DFT results

At the CCSD(T)//ωB97X-D3(BJ) level, the gas-phase dissociative electron attachment e⁻ + CCl2BrI → CCl2Br⁻ + I (remark: not checked against measurements) shows a 0 K thermochemical limit for the reaction of -0.55 eV.

According to PBE0-D3(BJ)//ωB97X-D3(BJ), the appearance of I⁺ from gaseous ZrCl3I under electron impact (co-products: ZrCl3 + 2 e⁻) (remark: not checked against measurements; includes a large, rough spin-orbit shift) has a 0 K thermochemical limit for the reaction of 13.77 eV.

According to B2GP-PLYP-D3(BJ)//ωB97X-D3(BJ), the gas-phase dissociative ionization e⁻ + SiMe(NC4H8) → Si(NC4H8) + CH3⁺ + 2 e⁻ (ligand: pyrrolidino) (remark: not checked against measurements) has a 0 K thermochemical limit for the reaction of 12.78 eV.

At the ωB97M-V//ωB97X-D3(BJ) level, the gas-phase dissociative ionization e⁻ + TaF5(CO) → TaF4(CO)⁺ + F + 2 e⁻ (remark: not checked against measurements) shows a 0 K thermochemical limit for the reaction of 13.24 eV.

At the CCSD(T)//ωB97X-D3(BJ) level, the gas-phase dissociative electron attachment e⁻ + dioxane → C4H7O2 (SMILES [CH]1COCCO1) + H⁻ (parent molecule: 1,4-dioxane) (remark: not checked against measurements) shows a 0 K thermochemical limit for the reaction of 3.40 eV.

According to B2GP-PLYP-D3(BJ)//ωB97X-D3(BJ), the gas-phase electron–CoBr3 collision process yielding the CoBr2⁺ fragment ion, a neutral Br atom and 2 free electrons (remark: not checked against measurements; a ground state's spin is unsure) has a 0 K thermochemical limit for the reaction of 11.35 eV.

According to PBE0-D3(BJ)//ωB97X-D3(BJ), the process e⁻ + Mo(PH3) → Mo⁻ + PH3 (DEA, gas phase) (remark: not checked against measurements; a species has a lower, rearranged form) has a 0 K thermochemical limit for the reaction of -0.12 eV.

At the r2SCAN-D4//ωB97X-D3(BJ) level, the gas-phase dissociative electron attachment e⁻ + Si2Cl6 → Si(SiCl3)Cl2⁻ + Cl (remark: not checked against measurements) shows a 0 K thermochemical limit for the reaction of 1.57 eV.

At the r2SCAN-D4//ωB97X-D3(BJ) level, the GaH2⁻ + I dissociation channel of electron attachment to an isolated GaH2I molecule (remark: not checked against measurements) shows a 0 K thermochemical limit for the reaction of 2.17 eV.

At the PBE0-D3(BJ)//ωB97X-D3(BJ) level, the appearance of Br⁺ from gaseous RuBr2(CO) under electron impact (co-products: RuBr(CO) + 2 e⁻) (remark: not checked against measurements; a ground state's spin is unsure) shows a 0 K thermochemical limit for the reaction of 14.72 eV.

According to PBE0-D3(BJ)//ωB97X-D3(BJ), electron ionization of gaseous RuCl(NH2) with neutral loss of RuCl to leave NH2⁺ and 2 free electrons (remark: not checked against measurements) has a 0 K thermochemical limit for the reaction of 14.15 eV.

According to B2GP-PLYP-D3(BJ)//ωB97X-D3(BJ), the gas-phase dissociative electron attachment e⁻ + MoCp(NO) → Mo(NO) + Cp⁻ (remark: not checked against measurements; a ground state's spin is unsure) has a 0 K thermochemical limit for the reaction of 1.98 eV.

According to CCSD(T)//ωB97X-D3(BJ), electron ionization of gaseous Al(CF3)Cl with neutral loss of AlCl to leave CF3⁺ and 2 free electrons (remark: not checked against measurements) has a 0 K thermochemical limit for the reaction of 10.29 eV.

According to ωB97M-V//ωB97X-D3(BJ), the gas-phase dissociative ionization e⁻ + SiH3Et → SiH2Et⁺ + H + 2 e⁻ (remark: not checked against measurements) has a 0 K thermochemical limit for the reaction of 10.89 eV.

According to PBE0-D3(BJ)//ωB97X-D3(BJ), the gas-phase ion-pair formation e⁻ + MoCl3(PMe3) → MoCl2(PMe3)⁺ + Cl⁻ + e⁻ (remark: not checked against measurements; a ground state's spin is unsure) has a 0 K thermochemical limit for the reaction of 6.88 eV.

According to B2GP-PLYP-D3(BJ)//ωB97X-D3(BJ), the gas-phase ion-pair formation e⁻ + Ru(allyl)I(CO)3 → RuI(CO)3⁻ + allyl⁺ + e⁻ (remark: not checked against measurements) has a 0 K thermochemical limit for the reaction of 7.56 eV.

At the ωB97M-V//ωB97X-D3(BJ) level, the gas-phase dissociative ionization e⁻ + BCl2(dmae) → BCl(dmae) + Cl⁺ + 2 e⁻ (dmae: 2-dimethylaminoethoxo) (remark: not checked against measurements) shows a 0 K thermochemical limit for the reaction of 18.25 eV.

At the CCSD(T)//ωB97X-D3(BJ) level, the dissociation of an isolated MoF2Cl2 molecule into MoFCl2 and F⁻ upon capture of a free electron (remark: not checked against measurements) shows a 0 K thermochemical limit for the reaction of 1.20 eV.

At the B2GP-PLYP-D3(BJ)//ωB97X-D3(BJ) level, the gas-phase dissociative electron attachment e⁻ + 2-C5F8 → CF3CCCF2CF2 + F⁻ (parent molecule: octafluoro-2-pentyne) (remark: not checked against measurements) shows a 0 K thermochemical limit for the reaction of 1.85 eV.

According to B2GP-PLYP-D3(BJ)//ωB97X-D3(BJ), the gas-phase ion-pair formation e⁻ + Nb(NtBu)(OH) → Nb(OH)⁻ + NtBu⁺ (rearranged) + e⁻ (remark: not checked against measurements; a ground state's spin is unsure) has a 0 K thermochemical limit for the reaction of 11.04 eV.

According to ωB97M-V//ωB97X-D3(BJ), the gas-phase dissociative electron attachment e⁻ + Ir(NMe2)2 → Ir(NMe2) + NMe2⁻ (remark: not checked against measurements) has a 0 K thermochemical limit for the reaction of 2.82 eV.

At the ωB97M-V//ωB97X-D3(BJ) level, the gas-phase dissociative electron attachment e⁻ + tmeda → CH3NCH2CH2N(CH3)2⁻ + CH3 (parent molecule: tetramethylethylenediamine) (remark: not checked against measurements) shows a 0 K thermochemical limit for the reaction of 2.54 eV.

According to r2SCAN-D4//ωB97X-D3(BJ), the gas-phase ion-pair formation e⁻ + nPrSH → CH3CH2CHSH⁺ + H⁻ + e⁻ (parent molecule: 1-propanethiol) (remark: not checked against measurements) has a 0 K thermochemical limit for the reaction of 9.87 eV.

According to B2GP-PLYP-D3(BJ)//ωB97X-D3(BJ), the gas-phase dissociative electron attachment e⁻ + GeH2Ph → GeHPh⁻ + H (remark: not checked against measurements) has a 0 K thermochemical limit for the reaction of 1.17 eV.

According to r2SCAN-D4//ωB97X-D3(BJ), the SiF4⁻/SiF4(thf) DEA channel (gas phase, intact THF as the neutral fragment) (thf: tetrahydrofuran) (remark: not checked against measurements) has a 0 K thermochemical limit for the reaction of 0.48 eV.

At the B2GP-PLYP-D3(BJ)//ωB97X-D3(BJ) level, the gas-phase ion-pair formation e⁻ + GeCl2(OMe) → GeCl2⁻ + OCH3⁺ (rearranged) + e⁻ (remark: not checked against measurements) shows a 0 K thermochemical limit for the reaction of 7.50 eV.

At the CCSD(T)//ωB97X-D3(BJ) level, the gas-phase dissociative ionization e⁻ + c-C4H2F4 → C4HF4 (SMILES FC1(F)[C]=CC1(F)F) + H⁺ + 2 e⁻ (parent molecule: 3,3,4,4-tetrafluorocyclobutene) shows a 0 K thermochemical limit for the reaction of 18.59 eV.

At the r2SCAN-D4//ωB97X-D3(BJ) level, the dissociation of an isolated Nb(O)H2 molecule into Nb(O)H and H⁻ upon capture of a free electron (remark: not checked against measurements) shows a 0 K thermochemical limit for the reaction of 2.18 eV.

At the r2SCAN-D4//ωB97X-D3(BJ) level, the gas-phase dissociative electron attachment e⁻ + SiBr(NMe2)3 → Si(NMe2)3⁻ + Br (remark: not checked against measurements) shows a 0 K thermochemical limit for the reaction of 3.38 eV.

According to r2SCAN-D4//ωB97X-D3(BJ), the gas-phase ion-pair formation e⁻ + As2H4 → AsH2AsH⁺ + H⁻ + e⁻ (parent molecule: diarsane) (remark: not checked against measurements) has a 0 K thermochemical limit for the reaction of 10.51 eV.

At the r2SCAN-D4//ωB97X-D3(BJ) level, the gas-phase ion-pair formation e⁻ + Ni(CO)2(thf) → Ni(CO)2⁻ + THF⁺ + e⁻ (thf: tetrahydrofuran) (remark: not checked against measurements; the double hybrid and the other functionals disagree) shows a 0 K thermochemical limit for the reaction of 9.09 eV.

At the B2GP-PLYP-D3(BJ)//ωB97X-D3(BJ) level, the gas-phase dissociative electron attachment e⁻ + SeH(OiPr) → SeH⁻ + OiPr (remark: not checked against measurements) shows a 0 K thermochemical limit for the reaction of 0.14 eV.